{"formula": "PtCoO2", "sg": "R-3m", "case": "neutral O vacancy, 28-atom cell", "xc": "DFT (PBE)", "density of states within about 0.4 eV of the Fermi level [states/eV per atom]": 0.324}
{"formula": "Au", "sg": "Im-3m", "xc": "DFT (PBE)", "density of states within about 0.4 eV of the Fermi level [states/eV per atom]": 0.292}
{"formula": "monoclinic PtPdSi2", "sg": "No. 11", "case": "neutral vacant silicon site (site 1 of 2), 32-atom supercell", "xc": "DFT (PBE)", "density of states within about 0.4 eV of the Fermi level [states/eV per atom]": 0.243}
{"formula": "hexagonal TaNb3N4", "sg": "No. 187", "xc": "LAK", "density of states within about 0.4 eV of the Fermi level [states/eV per atom]": 0.070}
{"formula": "orthorhombic TiGeSi", "sg": "No. 43", "xc": "DFT (PBEsol)", "density of states within about 0.4 eV of the Fermi level [states/eV per atom]": 0.352}
{"formula": "Mo7W", "sg": "Im-3m", "xc": "DFT (PBEsol)", "density of states within about 0.4 eV of the Fermi level [states/eV per atom]": 0.644}
{"formula": "monoclinic IrPtNi2Si4", "sg": "No. 6", "case": "germanium-on-silicon substitution (next to 2 Ir, 3 Ni and 1 Pt), 25% Ge-doped", "xc": "DFT (PBEsol)", "density of states within about 0.4 eV of the Fermi level [states/eV per atom]": 0.318}
{"formula": "trigonal Pt2S2SeTe", "sg": "No. 156", "xc": "rev-vdW-DF2", "density of states within about 0.4 eV of the Fermi level [states/eV per atom]": 0.260}
{"formula": "cubic BaTaO3", "sg": "No. 221", "xc": "r2SCAN meta-GGA", "density of states within about 0.4 eV of the Fermi level [states/eV per atom]": 0.226}
{"formula": "tetragonal WSi2", "case": "niobium-on-tungsten substitution, sublattice concentration 1/9", "xc": "DFT (PBE)", "density of states within about 0.4 eV of the Fermi level [states/eV per atom]": 0.172}
{"formula": "cubic Sc4Al3Cu", "sg": "No. 229", "xc": "DFT (PBE)", "density of states within about 0.4 eV of the Fermi level [states/eV per atom]": 0.682, "shear modulus (Hill average) [GPa]": 41.48, "Young's modulus (Hill average) [GPa]": 105.9, "highest zone-centre vibration of the computed cell [cm⁻¹]": 343.9, "Poisson's ratio (Hill average)": 0.276}
{"formula": "TiGaO3", "sg": "R3c", "xc": "DFT (PBEsol)", "density of states within about 0.4 eV of the Fermi level [states/eV per atom]": 0.525, "spin polarisation near the Fermi level [%]": 89.29, "largest spin moment on one atom [μB]": 0.651, "energy of mixing from Ga2O3 and Ti2O3 in the R-3c structure [meV/atom]": 131.6}